DFT results

Calculations on the reaction Ru(cymene)* + O* → Ru* + cyclo[C(CH(CH3)2)CHCHC(CH3)(O)CHCH]* on Ru(10-15) (cymene: p-cymene) with harmonic transition-state theory on RPBE//rev-vdW-DF2 (remark: an adsorbate's ring lies on the surface, and has nearly left its metal; only an estimate, as no saddle converged) yield a log10(kf/s⁻¹) at 200 °C, per site at unit coverages of -21.9, a log10(kf/s⁻¹) at 300 °C, per site at unit coverages of -15.9 and a log10(kf/s⁻¹) at 400 °C, per site at unit coverages of -11.7. Calculations on the reaction HCl* → Cl* + H* on Mo(110) precovered with 8.0 Cl per nm² (1.12 nm² cell) with harmonic transition-state theory on rev-vdW-DF2 (remark: this method missed its lab check on clean surfaces' barriers; an adsorbed state may be short-lived; the layer rearranges into a higher form than its reference, and a lower one may exist; the saddle is mainly another motion than the bond's breaking) yield a log10 kf(200 °C) in s⁻¹ of 7.5, a log10 kf(300 °C) in s⁻¹ of 8.2 and a log10 kf(400 °C) in s⁻¹ of 8.7. With harmonic transition-state theory on rev-vdW-DF2, we obtain for the bond scission of adsorbed NH2NH that gives NHNH* and H* on iridium (100) (remark: this method missed its lab check on barriers) a log10 kf(200 °C) in s⁻¹ of 7.4, a log10 kf(300 °C) in s⁻¹ of 8.4, a log10 kf(400 °C) in s⁻¹ of 9.1 and a log10 kb (s⁻¹ per site, unit coverages) at 300 °C of -0.3. Calculations on the transfer of the acetylacetonate ligand from adsorbed Al(acac)Cl to the Al/Ru-terminated RuAl(110) surface to give adsorbed AlCl (acac: acetylacetonate) with harmonic transition-state theory on r²SCAN+rVV10//rev-vdW-DF2 (remark: the same calculation in rev-vdW-DF2 missed its lab check on barriers; DFT didn't follow the whole path; the slab's lower magnetic state isn't used) yield a log10 kf(200 °C) in s⁻¹ of 4.6, a log10 kf(300 °C) in s⁻¹ of 6.2, a log10 kf(400 °C) in s⁻¹ of 7.4 and a log10 kb (s⁻¹ per site, unit coverages) at 300 °C of 12.0. With harmonic transition-state theory on optB88-vdW//rev-vdW-DF2, we obtain for the reaction Rh(C2H4)2(Cp)* → Rh(cyclo[CCHCHCHCH])(C2H4)2* + H* on Rh(211) precovered with 7.3 CO per nm² (A = 1.78 nm²) (remark: the same calculation in rev-vdW-DF2 missed its lab check on clean surfaces' barriers; an adsorbate's ring lies on the surface, and has nearly left its metal; an adsorbed state may be short-lived; may be too fast, as any rise to the separated fragments isn't counted) a log10 kf(200 °C) in s⁻¹ of 8.6, a log10 kf(300 °C) in s⁻¹ of 9.5 and a log10 kf(400 °C) in s⁻¹ of 10.1.